Computed values

a-SiO2 with 4.1 surface OH sites per nm², band of the wag of SiH2 bonded to I and O (one mode per cell) at the reacting site after the step O-H* + SiH2I2 → O-SiH2I* + HI, cell covering 1.5 square nanometres
functional: r²SCAN+rVV10
remark: one small patch, and a learned potential made the glass; the product may have lower forms
weight of the assigned motion in the band: 80 %